First-principles data

- intermetallic PtCu2Zn(111) [No. 123], sites: 1: RPA, on RPBE's structures H adsorption energy (RPA) -0.52 eV